Calculated properties

crystal & space group & case & functional & surface energy [J/m²] \\
\hline
(11$\bar{2}$0)-oriented ZrHf$_3$ surface & P$\bar{6}$m2 & slab thickness = 6.4 Å & DFT-PBE & 1.80 \\